r2SCAN meta-GGA gives Na2Fe2OSe2 [I4/mmm] (remark: doubtful: the run may have ended in a false, metastable or unconverged electronic or spin state) an average DOS within approximately ±0.2 eV of the Fermi level of 0.314 states/eV per atom and a spin polarization P close to the Fermi level of -99.94 %.
HSE06+D3(BJ) gives IrTeBr [P3m1] a formation energy per atom of -0.45 eV per atom.
DFT (PBEsol) predicts that Al3GaSiO8 [Cm] has a mean atomic volume of 9.9 Å^3/atom.
SevenNet-0 (machine-learned potential) predicts that Mn3WV8 [P-4m2] has a Hill-averaged shear modulus GH of 48.52 GPa, a VRH-averaged elastic modulus E of 131.6 GPa, a Γ-point frequency of the computational cell's topmost phonon branch of 279.8 1/cm, an energy of mixing ΔE_mix (reference states: WV2 and MnV2, both in space group Fd-3m) of -2.286 meV per atom, a Poisson's ratio νH in the Hill approximation of 0.356 and a longitudinal acoustic velocity (polycrystalline average) of 5.250 km s⁻¹.
WC predicts that Sr2Y2AgAuSe2Te4 [Amm2] (remark: doubtful: it includes the strain energy of another functional's geometry) has a formation energy per atom of -1.30 eV per atom.
r2SCAN meta-GGA predicts that YSc4GaN6 [P-3m1] (remark: without LO-TO splitting) has a top zone-centre optical mode of 661 1/cm.
rVV10 predicts that cinnabar-type mercury selenide (-1.5% biaxial strain in the (11-20) plane) has a strain energy Es of 2.137 meV per atom and a mean in-plane stress σ∥ (positive = tensile) of -0.846 GPa.
r2SCAN meta-GGA predicts that ZnHgSe2 [Cm] (remark: without LO-TO splitting) has a top zone-centre optical mode of 206 1/cm.